Simulation summary

Formula, Symmetry, Theory, Remark, Highest phonon wavenumber at q = 0 (without LO–TO splitting) [cm⁻¹]
ordered Ba0.5Ca0.5ZnSi, P-3m1, PET-OMAD-S (machine-learned potential), without LO-TO splitting, 297
γ-TiCu, P4/nmm, r2SCAN, without LO-TO splitting, 313